YAuAl₂ [Cmcm, #63] / r2SCAN / bulk modulus 104 GPa
SrBi₅O₉ [P1, #1] / r2SCAN+rVV10 / bulk modulus 55 GPa
RbSb [P21/c] / r2SCAN+rVV10 / bulk modulus 16 GPa
Y₆AsP₂Se₃ [C2/m, #12] / r2SCAN / bulk modulus 84 GPa
PdCrS₂ [P6₃/mmc, #194] / r2SCAN / bulk modulus 88 GPa
MgAuZn [P6₃/mmc, #194] / r2SCAN / bulk modulus 90 GPa
Sr₂LaRuO₆ [P2₁/c, #14] / r2SCAN / bulk modulus 134 GPa
Sr₂CaBN₃ [P4/mmm, #123] / r2SCAN / bulk modulus 76 GPa
BaCu₂ [I4₁/amd, #141] / r2SCAN / bulk modulus 43 GPa
WMo₂ [P1̄, #2] / r2SCAN / bulk modulus 288 GPa
AgIrAsO₆ [P3̄1c, #163] / r2SCAN / bulk modulus 98 GPa
PrCu2Ge2 [I4/mmm] / r2SCAN / bulk modulus 106 GPa
BaYAu₂Ge₂ [P3̄m1, #164] / r2SCAN / bulk modulus 70 GPa
C₂₀H₁₂N₂O₂ [P1̄, #2] / r2SCAN+rVV10 / bulk modulus 15 GPa
Sr2PdAuAs2 [P-6m2] / r2SCAN / bulk modulus 67 GPa
Cr₂SeS₂ [Immm, #71] / r2SCAN / bulk modulus 80 GPa